Task: estimate the DFT-r2SCAN result for MgF₂ (P4₂/mnm, tetragonal) (structure type: rutile).
Answer: Bader charge of F (on the site beside 3 Mg) -0.86 e and Bader charge of Mg (on the site beside 6 F) 1.72 e

Task: estimate the r2SCAN on r2SCAN+rVV10 geometries result for an F atom (bonded to Ru of the surface; F-surface Ru 2.01 Å) of reacted ClF3 (split into ClF2 (on Ru) and F (on Ru)) on Ru(0001), with a full layer of H in fcc hollows (coverage 0.99 per nm²) (remark: other products may be lower).
Answer: ground-state Bader charge of F -0.64 e, Bader charge on F in the core-hole state, including the charge of the hole -0.03 e and ΔN_Bader of the adsorbate (core-hole state minus ground state, overestimates charge transfer) 0.46

Q: What does r2SCAN on r2SCAN+rVV10 geometries give for an F atom (bonded to Ti; one of 2 alike) of intact adsorbed TiF4 on hydroxylated α-Al₂O₃ (0001) facet with bridge-bonded OH at a surface concentration of 15.3/nm² (at a coverage of 0.73/nm²)?
A: The ground-state Bader charge of F is -0.62 e, the Bader charge on F in the core-hole state, including the charge of the hole is 0.05 e and the ΔN_Bader of the adsorbate (core-hole state minus ground state, overestimates charge transfer) is 0.22.

Q: What does r2SCAN on r2SCAN+rVV10 geometries give for an F atom (in ClF2; bonded to Cl, and to In of the surface) of reacted ClF3 (split into ClF2 (on In and O) and F (on Zn)) on bare a-InGaZnO₄ (at a coverage of 0.86/nm²) (remark: one small patch, and a learned potential made the glass; other products may be lower)?
A: The ground-state Bader charge of F is -0.59 e.

Q: What does r2SCAN on r2SCAN+rVV10 geometries give for an F atom (in C4F5; bonded to C; F-C 1.37 Å; one of 4 alike) of reacted hexafluorobutadiene (split into F (on Ir) and C4F5 (on Ir and O)) on Ir(111)-(2×2)-O (θ = 1/4, fcc sites) (at a coverage of 0.98/nm²) (remark: other products may be lower)?
A: The ground-state Bader charge of F is -0.64 e, the Bader charge on F in the core-hole state, including the charge of the hole is 0.04 e, the ΔN_Bader of the adsorbate (core-hole state minus ground state, overestimates charge transfer) is 0.69 and the peak-to-peak variation of the initial-state fluorine 1s shift among like atoms is 0.34 eV.

Task: estimate the r2SCAN on r2SCAN+rVV10 geometries result for an F atom (bonded to Si of the surface) of reacted NF3 (split into CH3F2N (with CH3 from the slab, with no bond to the surface) and F (on Si)) on (101) surface of α-cristobalite SiO₂ bearing 2.4 trimethylsiloxy and 2.4 OH groups per square nanometer (at a coverage of 0.61/nm²) (remark: one of several forms of this termination; other products may be lower).
Answer: ground-state Bader charge of F -0.86 e, Bader charge on F in the core-hole state, including the charge of the hole -0.02 e and ΔN_Bader of the adsorbate (core-hole state minus ground state, overestimates charge transfer) 0.16

Task: estimate the r2SCAN on r2SCAN+rVV10 geometries result for an F atom (in FS; bonded to S) of reacted SF4 (split into FS (on Si) and 3 × F (on Si)) on adsorbate-free Si(100) with buckled Si-Si dimers in a p(2×2) arrangement (at a coverage of 0.85/nm²) (remark: other products may be lower).
Answer: ground-state Bader charge of F -0.65 e

Task: estimate the DFT-r2SCAN result for the V_Al–F complex in RuAl (Pm3̄m, cubic) (F coordination: 2 Al + 2 Ru, one Ru atom shifted from Ru site to Al site).
Answer: QTAIM atomic charge q(F) -0.93 e and QTAIM atomic basin volume of F 10.3 Å^3

Task: estimate the r2SCAN on r2SCAN+rVV10 geometries result for an F atom (in F5Mo; bonded to Mo, and to Rh of the surface; F-Mo 2.04 Å, F-surface Rh 2.23 Å; one of 2 alike) of the adsorbed product of the step MoF6 → MoF5* + F* on clean (111) surface of rhodium (at a coverage of 1.01/nm²) (remark: the product may have lower forms).
Answer: ground-state Bader charge of F -0.65 e, Bader charge on F in the core-hole state, including the charge of the hole -0.03 e and ΔN_Bader of the adsorbate (core-hole state minus ground state, overestimates charge transfer) 0.61

Q: What does DFT-r2SCAN give for a single F atom in the molybdenum vacancy (V_Mo), shifted away from the vacancy centre, in Mo (Im3̄m, cubic) (108-atom host supercell)?
A: The QTAIM atomic charge q(F) is -0.79 e, the shortest fluorine-molybdenum distance is 2.18 Å, the distance of the fluorine atom from its nominal lattice position is 1.05 Å, the number of nearest neighbors of the F atom is 5, the trace of the relaxation volume tensor is -1.5 Å^3 and the minimum eigenvalue of the force-dipole tensor is -3.2 eV.

Q: What does DFT-r2SCAN give for the F–C complex (Fᵢ–C_Ge) in diamond-cubic Ge (Fd3̄m, cubic) (at the measured lattice, charge -1, atom: F with 4 Ge at 2.11 to 2.58 Å and 1 C at 2.67 Å, part of the defect)?
A: The ground-state Bader charge of F is -0.83 e.

Task: estimate the r2SCAN on r2SCAN+rVV10 geometries result for a surface F atom (bonded to Al; level with the surface's top heavy atom; one of 3 alike) of AlN(0001) with 3/4 ML of F (1 ML = one per top-layer Al atom) (remark: the slab has an unscreened polarization field).
Answer: ground-state Bader charge of F -0.87 e and Bader charge on F in the core-hole state, including the charge of the hole -0.01 e

Q: What does r2SCAN on r2SCAN+rVV10 geometries give for an F atom (bonded to C; one of 6 alike) of gaseous hexafluoroethane (C2F6) (molecule in isolation)?
A: The ground-state Bader charge of F is -0.65 e and the Bader charge on F in the core-hole state, including the charge of the hole is 0.09 e.

Task: estimate the DFT-r2SCAN result for diffusion of interstitial F in Ni₃Al (Pm3̄m, cubic) (highest saddle point along the three-dimensional migration path, F adjacent to 2 Al and 4 Ni) (remark: run without spin, though r2SCAN would give the crystal moments).
Answer: QTAIM atomic charge q(F) -0.94 e and QTAIM atomic basin volume of F 8.0 Å^3

Q: What does r2SCAN on r2SCAN+rVV10 geometries give for an F atom (bonded to Si of the surface; one of 3 alike) of reacted SF4 (split into FS (on Co and Si) and 3 × F (on Si)) on (111)-oriented CoSi₂ with a bare surface ending in the atomic planes Si, Co, Si (at a coverage of 0.91/nm²) (remark: other products may be lower)?
A: The ground-state Bader charge of F is -0.86 e, the Bader charge on F in the core-hole state, including the charge of the hole is -0.08 e and the ΔN_Bader of the adsorbate (core-hole state minus ground state, overestimates charge transfer) is 0.31.

Q: What does r2SCAN on r2SCAN+rVV10 geometries give for a surface F atom (bonded to 2 Hf; 0.3 Å below the adsorbate-free surface's top heavy atom; one of 3 alike) beside intact adsorbed SiMe3(NMe2) on fluorinated (1̄11) face of monoclinic-phase HfO₂ carrying 18.3 fluorine atoms per square nanometer (at a coverage of 0.76/nm²) (remark: the surface is metastable, as it has a lower form; a bond of the surface opens)?
A: The ground-state Bader charge of F is -0.74 e, the Bader charge on F in the core-hole state, including the charge of the hole is 0.00 e and the peak-to-peak variation of the initial-state fluorine 1s shift among like atoms is 0.42 eV.